MoCu5 (P4/mmm) by r²SCAN => mean atoms-in-molecules (AIM) charge on Mo 0.30 e, mean atoms-in-molecules (AIM) charge on Cu -0.06 e
monoclinic Hf2Ni7 (C2/m) by r²SCAN => mean atoms-in-molecules (AIM) charge on Hf 1.66 e, mean atoms-in-molecules (AIM) charge on Ni -0.48 e
monoclinic RbLaTe2O8 (C2/c) by r²SCAN => mean atoms-in-molecules (AIM) charge on Rb 0.88 e, mean atoms-in-molecules (AIM) charge on La 2.27 e, mean atoms-in-molecules (AIM) charge on Te 3.41 e, mean atoms-in-molecules (AIM) charge on O -1.25 e
Li4As2O7 (P-1) by r²SCAN => mean atoms-in-molecules (AIM) charge on Li 0.90 e, mean atoms-in-molecules (AIM) charge on As 2.83 e, mean atoms-in-molecules (AIM) charge on O -1.32 e